First-principles data

formula & symmetry & case & functional & remark & ¹⁷⁷Hf Fermi contact hyperfine interaction [MHz] & dipolar ¹⁷⁷Hf hyperfine coupling constant T (A∥ = a$_{iso}$ + 2T) [MHz] \\
\hline
monoclinic HfO$_2$ & P2$_1$/c & Li–Al complex (Li$_{\mathrm{i}}$–Al$_{\mathrm{Hf}}$), charge +1, spin 1/2, about C1 symmetry, nucleus: Hf with 7 O at 2.06 to 2.21 Å, 3.19 Å from the atom with the most spin & r2SCAN on HSE06 geometries & the isotropic part lacks core polarization & -8.73 & -0.42 \\